Calculated properties

crystal; case; theory; Bader charge of the reacting Y atom at the transition state [e]; Bader charge of the reacting O atom at the transition state [e]; Bader charge of the reacting S atom at the transition state [e]; Bader charge of the reacting Cl atom at the transition state [e]
clean Y2O3(111), bixbyite (D5_3) structure; ligand transfer O* + SOCl2 → O-SOCl* + Cl*, which hands Cl to a top Y atom (originally bonded to 5 O), 1.94 nm^2 surface supercell; r²SCAN+rVV10; 2.20; -1.29; 1.81; -0.53